[r2SCAN] amorphous InGaZnO4 of low density (4.75 g/cm³), O atom (bonded to 1 In, 1 Ga and 2 Zn; 3.89 Å from the defect) at interstitial H (charge -1; as a hydroxyl; nearest metals Ga at 2.4 Å, Zn at 2.5 Å, In at 2.5 Å, Zn at 3.0 Å and In at 3.0 Å) (remark: such values missed their lab check; a learned potential made the glass; it may ionize in a larger cell; metals trap two of the electrons, and in HSE06 such forms are almost never as stable as charge +1): oxygen-17 quadrupolar coupling C_Q = -2.69 MHz, EFG asymmetry parameter η = 0.24